Computed values

According to PBEsol, RbYS2 in R-3m (remark: without LO-TO splitting) has an ω_max(Γ) of 269 cm^-1.
At the PBEsol level, antifluorite rubidium sulfide (at p = 2 GPa) shows an ε(0) of 5.6.
At the PBEsol level, TiHfCAs in P4/mmm shows a formation energy per atom of -0.38 eV atom⁻¹.
According to PBEsol, half-Heusler yttrium platinum antimonide has a frequency of the lowest Γ-point optical mode (negative values denote imaginary frequencies) of 132.3 cm^-1, a directionally averaged lattice thermal conductivity κL at room temperature of 5.302 W/m·K and a directionally averaged lattice thermal conductivity at room temperature without isotope scattering of 5.324 W/m·K.